Calculated properties

r2SCAN gives MnInAlS$_4$ (I$\bar{4}$) a mean spins with what they induce (Mn) of 5 μB.
r2SCAN predicts that La2Cr2C2N (C2/m) has a mean spins with what they induce (Cr) of 1.21 μB.
r²SCAN+U predicts that chromium trifluoride (CrF$_3$) (R$\bar{3}$c) has a mean spins with what they induce (Cr) of 3 μB.
r2SCAN predicts that Zr$_2$Co$_2$In (P4/mbm) has a mean spins with what they induce (Co) of 0.95 μB.
r2SCAN gives BaAcMnO$_4$ (I4mm) a mean spins with what they induce (Mn) of 3.98 μB.
r2SCAN gives ordered Cs$_{1.5}$Na$_{0.5}$OsO$_4$ (P$\bar{3}$m1) a mean spins with what they induce (Os) of 2 μB.
r²SCAN+U gives Eu$_2$ZnVO$_2$Se$_2$ (P3m1) a mean spins with what they induce (V) of 2.95 μB.
r²SCAN+U gives Li3MoCl6 (P-31c) a mean spins with what they induce (Mo) of 3 μB.
r²SCAN+U gives BaCoV$_2$O$_8$ (P$\bar{3}$) a mean spins with what they induce (Co) of 1 μB.
r2SCAN gives vanadium(II) sulfide (VS) (P$\bar{6}$m2) (remark: With all its spins parallel, the crystal lies 8.7 meV per spin above this order in r2SCAN, which is far less than in the model. So its spins don't follow the model, and none of these values can be relied on) a mean spins with what they induce (V) of 0.64 μB.
r²SCAN+rVV10 predicts that ZnMnIn$_4$Se$_8$ (P$\bar{4}$) has a mean spins with what they induce (Mn) of 5 μB.
r2SCAN gives Fe$_2$As$_3$ (R$\bar{3}$c) a mean spins with what they induce (Fe) of 1.55 μB.